With HSE06, we obtain for substitutional Co on the Ru site in WC-type ruthenium monoboride (substituted fraction x = 1/18) (remark: doubtful: it includes the strain energy of another functional's geometry) an energy of substitution of 1.68 eV.